DFT results

When the reaction O-H* + Ru(acac)2(CO)2 → O-Ru(acac)(CO)2* + Hacac (Ru(acac)2(CO)2 = bis(acetylacetonato)dicarbonylruthenium) at a full inhibitor layer of bis(dimethylamino)dimethylsilane (bound by SiMe2(NMe2)2 + H* → SiC4H12N* + C2H7N; 0.7 per nm²) on methylated amorphous SiO2 (a model of SiOCH), with 2.8 Si-CH3 and 1.4 OH per nm² (1.45 nm² cell, gas at 10 Pa) is calculated with transition-state theory on rev-vdW-DF2//r2SCAN+rVV10 (remark: not checked against measurements; one patch of a glass that a learned potential made; the slab may have a lower form; with estimated vibrations), the Arrhenius activation energy of desorption of the gaseous product (250 °C) is 0.99 eV and the log10 of the rate constant of desorption of the gaseous product in s⁻¹ (250 °C) is 9.3. When the reaction Mo(cht)(CO)3 → Mo(cht)(CO)2* + CO (Mo(cht)(CO)3 = tricarbonyl(cycloheptatriene)molybdenum) at a full inhibitor layer of (dimethylamino)trimethylsilane (bound by SiMe3(NMe2) + H* → SiC3H9* + C2H7N; 2.7 per nm²), less one molecule per cell, on amorphous Al$_2$O$_3$ with 7.2×10¹⁴ OH/cm² (1.11 nm² surface unit cell, gas-phase pressure of 10 Pa) is calculated with transition-state theory on HSE06-D3(BJ)//r2SCAN+rVV10 (remark: not checked against measurements; one patch of a glass that a learned potential made; the slab has a lower form; with estimated vibrations), the Arrhenius activation energy of desorption of the gaseous product (250 °C) is 0.23 eV and the log10 of the rate constant of desorption of the gaseous product in s⁻¹ (250 °C) is 12.1. When the reaction N-H* + MoOF4 → N-MoOF3* + HF at a full inhibitor layer of acetic acid (bound by AcOH + NH2* → C2H3O2* + NH3; 4.3 per nm²) on amorphous Si$_3$N$_4$ surface with 4.3 NH$_2$ nm⁻² and 4.3 NH nm⁻² (1.16 nm² surface unit cell, gas-phase pressure of 10 Pa) is calculated with transition-state theory on HSE06-D3(BJ)//r2SCAN+rVV10 (remark: not checked against measurements; its edge-sharing tetrahedra may be unusually reactive; one patch of a glass that a learned potential made; the slab has a lower form; with estimated vibrations), the Arrhenius activation energy of desorption of the gaseous product (400 °C) is 0.38 eV and the log10 of the rate constant of desorption of the gaseous product in s⁻¹ (400 °C) is 11.4. When the reaction O-H* + SiMe3(OMe) → O-SiMe3* + MeOH (SiMe3(OMe) = methoxytrimethylsilane) on amorphous HfO2 with 6.7 OH per nm² (1.19 nm² cell, gas at 10 Pa) is calculated with transition-state theory on optB88-vdW//r2SCAN+rVV10 (remark: not checked against measurements; one patch of a glass that a learned potential made), the Arrhenius activation energy of desorption of the gaseous product (250 °C) is 0.64 eV and the log10 of the rate constant of desorption of the gaseous product in s⁻¹ (250 °C) is 12.1. We ran transition-state theory on optB88-vdW//r2SCAN+rVV10 on the reaction O-H* + Mo(NtBu)2(NMe2)2 → O-Mo(NtBu)2(NMe2)* + HNMe2 (Mo(NtBu)2(NMe2)2 = bis(tert-butylimido)bis(dimethylamido)molybdenum) on amorphous Ta$_2$O$_5$ with 4.7×10¹⁴ OH/cm² (1.27 nm² surface unit cell, gas-phase pressure of 10 Pa) (remark: not checked against measurements; a lower, reacted state exists; an upper limit; one patch of a glass that a learned potential made; the slab has a lower form) and found that its Arrhenius activation energy of desorption of the gaseous product (250 °C) is 0.91 eV and its log10 of the rate constant of desorption of the gaseous product in s⁻¹ (250 °C) is 9.6.